Simulation summary

We ran hybrid DFT (HSE06) on a vacancy of Hf in monoclinic HfO2 (P21/c) (in its lowest form at each charge) (remark: a doubtful state; not checked against measurements) and found that its algebraically smallest eigenvalue of P$_{ij}$, the elastic dipole tensor, in the -4 charge state with E$_{F}$ at the valence-band edge (positive if the crystal expands) is 3.4 eV, its intermediate principal value of the force dipole tensor (elastic dipole, positive for dilation of the crystal) in the -4 charge state, E$_{F}$ at the valence band top is 9.4 eV and its largest elastic dipole eigenvalue at charge -4, Fermi energy at the valence-band maximum (positive if the lattice expands) is 23.5 eV.
We ran r2SCAN ΔSCF on r2SCAN+rVV10 geometries on a C atom (bonded to 2 H, C and S) of intact adsorbed BuSH on bare Ru(0001) surface (adsorption density 0.99 nm⁻²) (remark: its lab check passed, but had no case like this; at best metastable, as a reacted form is lower) and found that its C 1s core-level binding energy relative to E$_{F}$ (calibrated against one experimental peak) is 284.94 eV.